1. GaScIn2N4 (Cm), (100) plane strained biaxially by +2%: HSE06 unit-cell parameter a 10.44 angstrom, lattice parameter b 3.259 angstrom, lattice parameter c 5.637 angstrom, mass density 7.048 g/cc, average nearest-neighbor distance 2.209 angstrom, shortest N–neighbor distance in the first coordination shell 2.151 angstrom